According to HSE06, F on O's site next to F on O's site in wurtzite BeO in P63mc (in its lowest form at each charge) (remark: not checked against measurements) has a min eig(Pij), elastic dipole tensor, q = -2, EF − E_VBM = 0 (positive for expansion) of 16.0 eV, an intermediate principal value of the elastic dipole tensor (positive = expansive) for charge state -2, Fermi level at the VBM of 17.9 eV and a largest elastic dipole eigenvalue at charge -2, Fermi energy at the valence-band maximum (positive if the lattice expands) of 42.6 eV.